DFT results

Within HSE06 hybrid DFT, trigonal Mg8Ca3NaP7S [P3m1] is found to have a magnetic moment of 0.0 μ_B/atom. Cs4SnTe4 [P-43n] was studied in r2SCAN+rVV10, where its magnetic moment equals 0.0 μ_B/atom. Within r2SCAN meta-GGA, cubic SnInAg [F-43m] is found to have a theoretical Eg of 0.0 eV. trigonal Be15Pd2Li (01-11) [P3m1] was studied in r2SCAN meta-GGA, where its surface energy γ equals 2.1 J/m^2.